Computed values

1. Ba$_{4}$SrCaN$_{2}$Bi$_{2}$ (space group Cmmm): B1WC calculated E$_{g}$ 0.2 eV
2. (10$\bar{1}$0) CoIn$_{8}$ surface (space group P$\bar{6}$2m), 6.7 Å film: HISS calculated E$_{g}$ 0.0 eV
3. BaAu$_{3}$Ge, (100) film, about 12 Å thick (on the ordered crystal's own axes), with Zn for the outermost Au: DFT-HSE06 calculated E$_{g}$ 0.0 eV
4. Nb5C2 (space group C2/c), (001) surface, 13.6 Å film: DFT-HSE06 calculated E$_{g}$ 0.0 eV
5. NaLaSn2O6 (space group P4/mmm): DFT-PBEsol calculated E$_{g}$ 1.6 eV
6. TiPtCuAl (space group F-43m): DFT-HSE06 calculated E$_{g}$ 0.0 eV
7. Cs$_{2}$InCrI$_{3}$Cl$_{3}$ (space group Fmm2): DFT-HSE06 calculated E$_{g}$ 1.4 eV
8. (001) Y$_{2}$NiAl$_{4}$Si$_{2}$ surface (space group I4/mmm), 9.5 Å film: vdW-DF2 calculated E$_{g}$ 0.0 eV
9. (010) AlCu surface (space group P2$_{1}$/m), 8.0 Å film: HSE12 calculated E$_{g}$ 0.0 eV [experimental value: bulk AlCu (C2/m): band gap 0 eV (metallic, no gap)]
10. Fe$_{4}$CoIr$_{7}$ (space group Cmmm): HSEsol (remark: not the ground state) calculated E$_{g}$ 0.0 eV
11. CaSc4Zn5 (space group P4/mmm): r2SCAN+D3(BJ) calculated E$_{g}$ 0.0 eV
12. (101) IrRh$_{4}$Al$_{5}$ surface (space group P4/mmm), 11.7 Å film: DFT-PBEsol calculated E$_{g}$ 0.0 eV